Computed values

| Crystal | Symmetry | Case | Theory | Surface energy per unit area [J m-2] |
|---|---|---|---|---|
| tetragonal vanadium mononitride (VN) | I41md | (110)-oriented surface, 5.6 Å thick layer | r2SCAN+rVV10 | 3.68 |